Computed values

With harmonic transition-state theory on RPBE//rev-vdW-DF2, we obtain for the reaction PF2O* → PF2* + O* on Rh(211) a base-10 logarithm of the forward reaction rate constant in s⁻¹ at 200 °C of 2.8, a base-10 logarithm of the forward reaction rate constant in s⁻¹ at 300 °C of 4.6, a base-10 logarithm of the forward reaction rate constant in s⁻¹ at 400 °C of 5.8 and a log₁₀(k_−1/s⁻¹), reverse step, per site with θ = 1 for each reacting adsorbate, T = 300 °C of 4.3.